Calculated properties

MoReS₃Te in Pmn2₁, #31, free-standing 2D crystal, 1-layer / HSE06+D3(BJ) (remark: doubtful: it includes the strain energy of another functional's geometry) / formation energy: -0.39 eV per atom
TiSn₄Se₁₀ in C2/m, #12, free-standing 2D crystal, 1-layer / r²SCAN+D3(BJ) / formation energy: -0.50 eV per atom
Ba₂Rh in P4₂/mnm, #136 / MACE-MPA-0 (machine-learned potential) / formation energy: -0.16 eV per atom
ZnWO₄ (zinc tungstate) in I4₁/a, #88 / DFT (PBEsol) / formation energy: -1.86 eV per atom [experiment: ZnWO4 (P2/c): formation enthalpy = -293 kcal/mol, or -2.12 eV/atom (298 K)]
MnRhCoSi in F4̄3m, #216 / MACE-MPA-0 (machine-learned potential) / formation energy: -0.48 eV per atom
Fe2Pt2PdNi in Cm / hybrid DFT (HSE06) (remark: doubtful: it includes the strain energy of another functional's geometry) / formation energy: -0.44 eV per atom
InGa₄NAs₄ in R3m, #160 / r²SCAN+D3(BJ) / formation energy: -0.34 eV per atom
VMoRu in P4/nmm, #129 / DFT (r2SCAN) / formation energy: -0.15 eV per atom
La₂Cu₅Au in Amm2, #38 / PET-OMat-S (machine-learned potential) / formation energy: -0.23 eV per atom
Zr₃TiFe₂As₃ in Amm2, #38 / hybrid DFT (HSE06) / formation energy: -0.92 eV per atom
Pd₆MgIn in Cmmm, #65 / PET-OMAD-S (machine-learned potential) / formation energy: -0.46 eV per atom
Y₃Ru₂Au in P4/mmm, #123 / SevenNet-l3i5 (machine-learned potential) / formation energy: -0.52 eV per atom
In₂Se (indium(I) selenide) in C2/m, #12 / DFT (r2SCAN) (remark: doubtful: it includes the strain energy of another functional's geometry) / formation energy: -0.37 eV per atom
Pb₃ZnSTe₃ in Amm2, #38 / DFT (LDA) / formation energy: -0.35 eV per atom
Ag2CuIn4 in C2/m / BEEF-vdW (remark: doubtful: it includes the strain energy of another functional's geometry) / formation energy: 0.05 eV per atom
Cs2RbI3 in Immm / r²SCAN-L (remark: doubtful: it includes the strain energy of another functional's geometry) / formation energy: -1.81 eV per atom